DFT results

r2SCAN gives Au12ZnCu3 in Im-3m a density of states within about 0.4 eV of the Fermi level of 0.273 states/eV per atom and an energy of mixing from Au3Cu and Au3Zn in the Pm-3m structure of -4.176 meV/atom.